CsKS [Pnma]; PET-OMat-S+D3(BJ) (machine-learned potential); compression modulus 19 GPa
tetragonal SrMnSn [P4/nmm, tetragonal], external pressure of 2 GPa; AM05 (remark: doubtful: the gap is so narrow that the bands may be crossed or inverted); calculated band gap 0.02 eV
monoclinic C$_2$H$_4$N$_2$S$_2$ [P2$_1$/c, monoclinic]; rVV10; CBM effective mass 1.17 m0
Pb2SrCaSe4 [P2/m]; PBEsol; CBM effective mass 0.20 m0